P42/nmc ZrO2(100) on F-43m YNiSb(110) was studied in r2SCAN+rVV10, where its interfacial work of separation equals 1.89 J m-2, its minimum atom–atom distance between film and substrate equals 2.06 Å and its interface dipole Δ equals -1.40 eV. Within r2SCAN+rVV10, F-43m AlP(110) on Fm-3m LiF(100) is found to have an interfacial work of separation of 0.442 J m-2, a minimum atom–atom distance between film and substrate of 1.82 Å and an interface dipole Δ of 2.88 eV. Within r2SCAN+rVV10, Fd-3m YRh2(111) on P63/mmc MgMoN2(0001) is found to have a minimum atom–atom distance between film and substrate of 2.21 Å and an interface dipole Δ of -0.628 eV. V3B2(110) covered by Ta2Si(101), fit 3 was studied in r2SCAN+rVV10, where its interfacial work of separation equals 5.00 J m-2, its minimum atom–atom distance between film and substrate equals 2.02 Å and its interfacial contact potential equals -1.29 eV. Bi2Te2Se(0001) covered by TiTe2(0001) was studied in r2SCAN+rVV10, where its minimum atom–atom distance between film and substrate equals 3.69 Å and its interface dipole Δ equals 0.101 eV. Within r2SCAN+rVV10, Y2C3(110) covered by ScGe(010) is found to have an interfacial work of separation of 1.94 J m-2, a minimum atom–atom distance between film and substrate of 2.16 Å and an interfacial contact potential of 0.600 eV. the interface between Mg and GaP(110) was studied in r2SCAN with HSE06 band edges (remark: this method failed a lab check: a barrier's change between two contacts on one III–V crystal; this method failed a lab check: a barrier's change between two nitrides or other such compounds on Si or Ge), where its n-type Schottky barrier height equals 1.23 eV and its p-type Schottky barrier height equals 1.01 eV. Measurements on Mg on GaP find a Schottky barrier for electrons of 1.04 eV (300 K). Im-3m Ta(100) on Fm-3m TaN(100), fit 2 was studied in r2SCAN+rVV10, where its interfacial work of separation equals 3.71 J m-2, its minimum atom–atom distance between film and substrate equals 2.13 Å and its interfacial contact potential equals 0.935 eV. Within r2SCAN meta-GGA, tetragonal HfCuGe2(113) surface (No. 129) is found to have a surface energy γ of 1.6 J m-2. PbClF(001) covered by LaOBr(001) was studied in r2SCAN+rVV10, where its interfacial work of separation equals 0.472 J m-2, its minimum atom–atom distance between film and substrate equals 3.27 Å and its interface dipole Δ equals 0.0287 eV. Within r2SCAN+rVV10, LaGa2(0001) covered by Al(111) is found to have an interfacial work of separation of 2.14 J m-2, a minimum atom–atom distance between film and substrate of 3.09 Å and an interfacial contact potential of 0.669 eV. Within r2SCAN+rVV10 with HSE06 band edges, NiTe2(0001) on BiS2(10-1) (remark: this method failed a lab check: a barrier's change between two metals on one substrate) is found to have a p-type Schottky barrier height of 0.923 eV. Within r2SCAN+rVV10, Fd-3m NdPt2(111) on P63/mmc BN(0001) (remark: this method failed a lab check: work of separation) is found to have an interfacial work of separation of 0.591 J m-2. CoGe(110) covered by ZrSi2(021) was studied in r2SCAN+rVV10, where its interfacial work of separation equals 3.77 J m-2, its minimum atom–atom distance between film and substrate equals 2.12 Å and its interfacial contact potential equals -0.0524 eV. Within HSE06 with spin–orbit coupling, the ZnS1−xTex (x = 0.625)/InP heterojunction (substrate: InP(110)) is found to have an Ev(ZnS0.375Te0.625) - Ev(InP) of 0.118 eV, a theoretical band gap of ZnS0.375Te0.625 of 1.79 eV and a theoretical band gap of InP of 1.38 eV. WSe2(0001) covered by ZrNi3(0001) was studied in r2SCAN+rVV10 (remark: this method failed a lab check: work of separation), where its interfacial work of separation equals 1.02 J m-2. Within r2SCAN+rVV10 with HSE06 band edges, F-43m ScPtSb(110) on R-3m AgInO2(01-12), fit 2 is found to have an Ev(ScPtSb) - Ev(AgInO2) of 1.81 eV and an Ec(ScPtSb) - Ec(AgInO2) of 0.971 eV. CuAlTe2(110) covered by Pd(111) was studied in r2SCAN+rVV10, where its minimum atom–atom distance between film and substrate equals 2.34 Å and its interface dipole Δ equals 0.762 eV. Within HSE06 with spin–orbit coupling, In0.5Al0.5As/In0.5Ga0.5As on InP(001) is found to have an Ec(In0.5Ga0.5As) - Ec(In0.5Al0.5As) of -0.501 eV, an Ev(In0.5Al0.5As) - Ev(In0.5Ga0.5As) of -0.276 eV, a theoretical band gap of In0.5Al0.5As of 1.43 eV and a theoretical band gap of In0.5Ga0.5As of 0.652 eV. Within r2SCAN+rVV10, BAs(110) covered by Ag(110) is found to have a minimum atom–atom distance between film and substrate of 2.32 Å and an interface dipole Δ of -0.819 eV. Within r2SCAN+rVV10, Pnma TiSi(210) on Cmcm ScSi(001) is found to have an interfacial work of separation of 2.15 J m-2, a minimum atom–atom distance between film and substrate of 2.29 Å and an interfacial contact potential of 0.727 eV. a film of YCuO2(11-22) on CaNb2O4(100), fit 2 was studied in r2SCAN+rVV10 with HSE06 band edges, where its Ev(YCuO2) - Ev(CaNb2O4) equals -2.09 eV and its Ec(YCuO2) - Ec(CaNb2O4) equals -0.257 eV. Ta3N5(110) covered by WO3(001) was studied in r2SCAN+rVV10, where its interfacial work of separation equals 0.670 J m-2, its minimum atom–atom distance between film and substrate equals 2.15 Å and its interface dipole Δ equals 0.431 eV. FeP2(101) covered by Sb2Se3(100) was studied in r2SCAN+rVV10, where its interfacial work of separation equals 0.777 J m-2, its minimum atom–atom distance between film and substrate equals 2.36 Å and its interface dipole Δ equals -0.499 eV.